Calculated properties

vdW-DF-cx gives tetragonal Hf4IrTl in P4/mmm, #123 a formation enthalpy of -0.35 eV per atom.